{"compound": "CsRb5Te3", "space_group": "P3m1", "method": "HSEsol", "theoretical least direct gap [eV]": 2.79, "theoretical band gap with spin-orbit coupling [eV]": 2.41, "density [g/cm³]": 3.39, "energy above competing phases [meV/atom]": 7}
{"compound": "YNb3O6", "space_group": "Cm", "method": "HSE06", "theoretical least direct gap [eV]": 1.53}